Computed values

According to HSE06+D3(BJ), a sheet of NbW3S8 in Pm (2 layers) has a calculated energy band gap of 0.00 eV.
According to HISS, the (11-20) surface of HgAsP in P3m1 (7.0 Å film) has a calculated energy band gap of 0.45 eV.
At the r2SCAN level, Ba$_{2}$Se$_{3}$ in Cmc2$_{1}$ shows a calculated energy band gap of 1.40 eV.
At the SOGGA level, Mg$_{2}$Cd$_{2}$Te$_{3}$S in Cm shows a calculated energy band gap of 1.01 eV.
According to HSE06, CaCu$_{2}$Zn$_{2}$(100) in I4/mmm (4.1 Å film) has a calculated energy band gap of 0.00 eV.
At the PBEsol level, the (010) surface of Ni3Cu in C2/m (4.9 Å film) shows a calculated energy band gap of 0.00 eV.
At the SOGGA level, UFeSi in Pnma shows a calculated energy band gap of 0.00 eV.
According to r2SCAN, Ta$_{4}$In(001) in I4/m (5.2 Å film) has a calculated energy band gap of 0.00 eV.
According to vdW-DF3-opt2, BaIr in P6$_{3}$/mmc has a calculated energy band gap of 0.00 eV.
According to HSE06, a (001) film of Ti2MoGe2Si4 (about 13 Å thick (on the ordered crystal's own axes), with Sn for the outermost Si) has a calculated energy band gap of 0.00 eV.
At the optB88-vdW level, a sheet of Sn4PtS8Se2 in Cm (1 layer) shows a calculated energy band gap of 1.14 eV.
According to vdW-DF-cx, KRh2P2 in I4/mmm has a calculated energy band gap of 0.00 eV.